DFT results

We ran DFT (LDA) on a (1 1 1) slab of calcium fluoride (CaF2) (Fm-3m) (9.2 Å thick film) and found that its mean distance to the nearest neighbour is 2.294 Å, its distance between the film's outermost nuclei is 7.678 Å and its shortest distance between two atoms is 2.289 Å.
We ran DFT-PBEsol on the R-manganese dioxide(0 0 1) surface (4.6 Å thick film) (remark: not the ground state) and found that its ionization potential is 6.47 eV.
We ran PBE+D3(BJ) on a sheet of γ-InSe (R3m) (3 layers) and found that its mean electron effective mass is 0.14 electron masses.
When a nanosheet of InGaSeTe (P3m1) (2-layer) is calculated with HSE06@PBE, the computed smallest direct gap is 1.113 eV.
When a magnesium-on-sodium substitution in sodium lanthanum oxide (NaLaO2) (I4_1/amd) (substitution level 1/8) is calculated with B3LYP (remark: doubtful), the net spin moment of the cell is 0.500 μB and the largest spin moment on one atom is 0.071 μB.
We ran DFT-r2SCAN on SnSi2CGe2 (P3m1) and found that its lattice constant a is 3.800 Å and its lattice constant c is 9.339 Å.
When a (10-10) slab of zinc oxide (ZnO) (8.4 Å thick film) is calculated with MACE-MPA-0+D3(BJ) (machine-learned potential), the surface energy is 1.19 J/m².
We ran DFT-PBE on Sc2Al3InN6 (Cm) and found that its mean distance from Sc to its 6 nearest neighbours is 2.203 Å and its mean distance from Al to its 6 nearest neighbours is 2.149 Å.
When ordered AlP0.2As0.8 (I-4m2) is calculated with DFT-PBEsol, the computed smallest direct gap is 1.445 eV.
When manganese pyrovanadate (Mn2V2O7) (C2/m) is calculated with CHGNet 0.3.0 (machine-learned potential), the bulk modulus is 74 GPa.
When Si2GeSn (P3m1) is calculated with MACE-MPA-0 (machine-learned potential), the formation energy is 0.12 eV per atom.
When the Li3Al2(0001) surface (R-3m) (14.1 Å thick film) is calculated with DFT (LDA), the work function is 4.02 eV.
When ordered NiSn0.25Si0.75 (Pmm2) is calculated with DFT-r2SCAN, the density of states within about 0.4 eV of the Fermi level is 0.306 states/eV per atom.
When SrPd2BiP (Fmm2) is calculated with DFT-PBEsol, the density of states within about 0.4 eV of the Fermi level is 0.471 states/eV per atom.
When the (010) surface of Hg3ZnSe2Te2 (Cm) (10.9 Å film) is calculated with WC, the ionization potential is 5.05 eV.
We ran MACE-MPA-0 (machine-learned potential) on the ordered Ba0.5Sr0.5(0 1 0) surface (Cmmm) (16.8 Å thick film) and found that its surface energy is 0.26 J/m².
When Pd substituting for Ir in C15 YIr2 (Fd-3m) (1 in 16) is calculated with DFT-r2SCAN, the substitution energy is 0.13 eV.
When an antimony-on-zinc substitution (site 1 of 3) in Mg3Zn3S5Se (P3m1) (substitution level 1/12) is calculated with PBE+rVV10L (remark: doubtful: the moment doesn't fit the electron count, so bands are partly filled on this k-mesh), the computed widest gap near the Fermi level is 0.997 eV and the computed gap between filled and empty levels is 0.000 eV.
When cubic Sr2NiWO6 (Fm-3m) is calculated with DFT-PBEsol, the density is 7.066 g/cm³, the mean distance to the nearest neighbour is 2.098 Å, the lattice constant a is 7.846 Å and the mean distance from Sr to its 12 nearest neighbours is 2.774 Å. When Sr2NiWO6 (tetragonal double perovskite, I4/m) is measured, the density is 6.97 g/cm³ (powder, nanostructure, 292 K, X-ray density, nanocrystalline, 49 nm crystallites, XRD Rietveld refinement).
When an indium-on-titanium substitution (site 2 of 3) in TiSiC2 (P3m1) (substitution level 1/9) is calculated with PW91, the computed widest gap near the Fermi level is 1.098 eV and the computed gap between filled and empty levels is 0.000 eV.
When a nanosheet of Hf2TaS5Se (Cm) (1 monolayer) is calculated with PET-OMat-S (machine-learned potential) (remark: doubtful: it includes the strain energy of another functional's geometry), the formation energy is -1.34 eV per atom.
When a sheet of MoSSe (Cm) (1 layer) is calculated with r²SCAN+D3(BJ), the mean distance to the nearest neighbour is 2.441 Å, the height between the outermost atoms is 3.420 Å, the lattice constant a is 3.236 Å and the lattice constant b is 5.595 Å.
We ran HSEsol on a germanium-on-aluminum substitution (site 2 of 2) in lithium aluminum hexahydride (Li3AlH6) (R-3) (substitution level 1/4) and found that its computed widest gap near the Fermi level is 2.150 eV, its computed gap between filled and empty levels is 0.435 eV, its net spin moment of the cell is 0.993 μB and its largest spin moment on one atom is 0.235 μB.
When the Ca2MgPtPd(1 0 0) surface (Imm2) (4.3 Å thick film) is calculated with SevenNet-l3i5 (machine-learned potential), the surface energy is 0.67 J/m².
When the (11-20) surface of Al2NP (R3m) (6.9 Å film) is calculated with DFT-HSE06, the electron affinity is 3.59 eV.
When Mg2Cd2SeS3 (Cm) is calculated with PBE+D3(BJ), the hole mass (harmonic mean over directions) is 0.603 m_e.
When Bi substituting for Ge (site 2 of 4) in Ge4Si (C2/m) (1 in 24) is calculated with DFT-r2SCAN (remark: doubtful: it includes the strain energy of another functional's geometry), the substitution energy is 1.56 eV.
When an arsenic-on-germanium substitution in V6OsGe (Pm-3) (substitution level 1/4) is calculated with DFT-PBE, the substitution energy is -0.18 eV.
We ran TPSS on CaBaHfZrO6 (Pm) (remark: doubtful: it includes the strain energy of another functional's geometry) and found that its energy of mixing from CaBaHf2O6 and CaBaZr2O6 in the Amm2 structure is 0.638 meV/atom.
When a (110) film of NiPt (about 8 Å thick ({100} on the underlying cubic axes), with Sn for the outermost Pt) is calculated with DFT-PBEsol, the work function is 4.34 eV.
When In2AlPAs2 (Cm) is calculated with DFT-PBE (remark: without LO-TO splitting), the highest zone-center phonon frequency is 396 cm⁻¹.
When a sheet of BiSbSeTe2 is calculated with DFT-HSE06 (remark: doubtful), the ionization potential is 5.37 eV.